DFT results

Compound  Case  Functional  Remark  C IAO charge (ground state) [e]
SiO2/4H-SiC stack with (0001) and (000-1) interfaces (model 3)  C atom (bonded to 1 P at 1.81 Å and 3 Si at 1.89 to 2.03 Å; bonded to the added P; 1.3 Å into the 4H-SiC from the interface at the Si face (0001) of 4H-SiC) at a Si dangling bond (backed by three C) with P in place of the Si (charge +1; spin moment 1 μB; 0.8 Å into the 4H-SiC from the interface at the Si face (0001) of 4H-SiC) in a stack  hybrid DFT (HSE06)  one small model of the interface  -0.94